DFT (r2SCAN) gives a neutral Cr vacancy in NbWCr2 [P4/mmm] (32-atom supercell) a mean outward shift of the defect site's first shell of neighbours of -0.048 Å and a largest shift of a host atom of 0.075 Å.
DFT (r2SCAN) predicts that a neutral Zr vacancy (next to 8 Fe and 6 Zr) in Zr3Fe2Rh [P4/mmm] (24-atom supercell) has a mean outward shift of the defect site's first shell of neighbours of -0.026 Å and a largest shift of a host atom of 0.098 Å.